Computed values

4H-silicon carbide (space group #186), bismuth substitutional on carbon, 4H, hexagonal carbon site, +1 charge state, defect density 1e20 cm⁻³, electron-phonon scattering neglected, relaxation time approximation at 300 K by r2SCAN + T-matrix and Boltzmann transport (remark: this method missed its lab check on dopants that give free carriers; the defect's scattering is probably a little low) => phonon frequency at 50% thermal conductivity accumulation 5.8 THz, phonon MFP Λ at κ_cum/κL = 50% 100 nm